First-principles data

Crystal, Case, Method, Remark, ¹⁷O NMR quadrupolar coupling parameter C_Q [MHz]
amorphous InGaZnO4 (cooled at 270 K/ps), "O atom (bonded to 1 In, 1 Ga and 1 Zn at 1.85 to 2.08 Å), defect-free, quenched sample 3", LAK on r2SCAN geometries, such values missed their lab check; a learned potential made the glass, 4.07